Compound	Symmetry	System	Theory	Remark	Result
Tb-Tl compound TbTl₃	Pm3̄m, no. 221	Y(Tb) center, with 25% yttrium	DFT (PBEsol)	not the ground state	DOS within ~0.4 eV of EF 1.486 states/eV per atom; spin polarization around the Fermi energy -67.87 %; net spin magnetisation per cell 17.54 μB; largest atomic spin magnetic moment 5.820 μB
2H-tantalum disulphide	-	-	optB86b-vdW	-	DOS within ~0.4 eV of EF 0.644 states/eV per atom
Ag₂Sb₂Se₅S	Cm, no. 8	-	r²SCAN+D3(BJ)	-	DOS within ~0.4 eV of EF 0.414 states/eV per atom
YTa₇Se₄ (yttrium tantalum selenide)	C2/m, no. 12	closely spaced impurity pair	vdW-DF2	-	DOS within ~0.4 eV of EF 0.593 states/eV per atom